monoclinic hafnium dioxide [P2_1/c], La–Sr defect pair (La_Hf–Sr_Hf)
functional: r2SCAN
binding energy Eb (La_Hf′ + Sr_Hf′′ → (La_Hf–Sr_Hf)′′′, energy released on pairing): -0.24 eV